Computed values

* a-InGaO (In:Ga = 1:5), O atom (bonded to 1 In and 3 Ga; to 1 In and 2 Ga without the defect; 3.66 Å from the defect) at an O vacancy holding one H (charge +1; as H on metal; the missing O was bonded to 4 Ga; nearest metals Ga at 1.9 Å, Ga at 2.2 Å, Ga at 2.3 Å, Ga at 2.5 Å and Ga at 3.3 Å): DFT-r2SCAN (remark: such values missed their lab check; a learned potential made the glass; the sign means little, as η is near 1) C_Q (e²qQ/h) of ¹⁷O -1.58 MHz, electric field gradient asymmetry parameter 0.99
* amorphous Ga-Zn oxide (Ga:Zn = 2:1), O atom (bonded to 1 Ga and 2 Zn at 1.82 to 1.91 Å) (the lower in coupling of 2 such), defect-free, quenched sample 4: DFT-r2SCAN (remark: such values missed their lab check; a learned potential made the glass) C_Q (e²qQ/h) of ¹⁷O 4.63 MHz, electric field gradient asymmetry parameter 0.28
* amorphous In-Ga oxide (In:Ga = 2:1), O atom (bonded to 4 In; 3.73 Å from the defect) at interstitial H (charge -1; as a hydroxyl; nearest metals In at 2.4 Å, In at 2.5 Å, In at 2.5 Å, In at 2.6 Å and Ga at 3.0 Å): HSE06 on r2SCAN geometries (remark: such values missed their lab check; a learned potential made the glass; metals trap two of the electrons, and in HSE06 such forms are almost never as stable as charge +1; includes a lasting rearrangement of the glass; the sign means little, as η is near 1) C_Q (e²qQ/h) of ¹⁷O -1.41 MHz
* amorphous Ga-Zn oxide (Ga:Zn = 1:1), O atom (bonded to 2 Ga and 1 Zn at 1.80 to 1.96 Å), defect-free, quenched sample 5: DFT-r2SCAN (remark: such values missed their lab check; a learned potential made the glass) C_Q (e²qQ/h) of ¹⁷O 4.92 MHz, electric field gradient asymmetry parameter 0.62